DFT results

r²SCAN+rVV10 gives Mg₂CdBi₂ in P2/m an average volume per atom of 28 Å³/atom.

r²SCAN+rVV10 gives Rb2K2ZrPo4 in Pnma an average volume per atom of 47 Å³/atom.

DFT (r2SCAN) gives Mg₂MnRuN₄ in P1 an average volume per atom of 9 Å³/atom.

DFT (r2SCAN) predicts that Sr₃Y₂Sb₄ in P2₁/m has an average volume per atom of 35 Å³/atom.

DFT (r2SCAN) predicts that Sr₃ScInSb₄ in P2/m has an average volume per atom of 35 Å³/atom.

r²SCAN+rVV10 gives Cs4CuGaTe4 in I222 an average volume per atom of 42 Å³/atom.

DFT (r2SCAN) predicts that YRhHgZn₃ in R3m has an average volume per atom of 17 Å³/atom.

DFT (r2SCAN) gives Y₂CoTi₂N₅ in C2/m an average volume per atom of 11 Å³/atom.

DFT (r2SCAN) predicts that Cu₃MoO₆ in P-1 has an average volume per atom of 12 Å³/atom.

DFT (r2SCAN) gives MgNb in P2₁/m an average volume per atom of 20 Å³/atom.

DFT (r2SCAN) gives Sn₂B₂O₇ in C2/m an average volume per atom of 10 Å³/atom.

r²SCAN+rVV10 gives Bi2NiS5 in P2/m an average volume per atom of 22 Å³/atom.

r²SCAN+rVV10 predicts that Ta2NO7 in Pm has an average volume per atom of 15 Å³/atom.

r²SCAN+rVV10 gives Cr₂IrSe₅ in C2/m an average volume per atom of 20 Å³/atom.

r²SCAN+rVV10 predicts that Al₂HfTe₅ in P2₁/m has an average volume per atom of 33 Å³/atom.

r²SCAN+rVV10 gives MgGaAlSnAs₄ in Pc an average volume per atom of 25 Å³/atom.

DFT (r2SCAN) gives Sc₁₅Ge₉Si in P6₃mc (NM calculation) an average volume per atom of 20 Å³/atom.

DFT (r2SCAN) predicts that K₄LiSn₂N₃ in P2₁2₁2₁ has an average volume per atom of 28 Å³/atom.

r²SCANh predicts that MgZnS₂ in P4₁2₁2 has an average volume per atom of 22 Å³/atom.

r²SCAN+rVV10 gives Ba₅TeS₄ in I4/m an average volume per atom of 35 Å³/atom.

r²SCAN+rVV10 predicts that CrFe₃As₃ in C2/m has an average volume per atom of 15 Å³/atom.

DFT (r2SCAN) predicts that AlGe₃N₅ in Pna2₁ has an average volume per atom of 12 Å³/atom.

DFT (r2SCAN) predicts that Zn₂ZrO₄ in P4₁22 has an average volume per atom of 12 Å³/atom.

r²SCAN+rVV10 gives La₅Sb₄P in I4/mmm an average volume per atom of 37 Å³/atom.